First-principles data

Task: estimate the HSE06-D3(BJ)//r2SCAN+rVV10 result for the reaction Mo(CO)6 → MoC6O6* (in which its C bonds to the surface's O) on aminated m-HfO2(001) (3.8 μ-NH2 and 3.8 μ-OH per nm²) (1.06 nm² of surface per supercell) (remark: not checked against measurements; the slab has a lower form).
Answer: reaction energy (from the separated reactants to the adsorbed products) -0.45 eV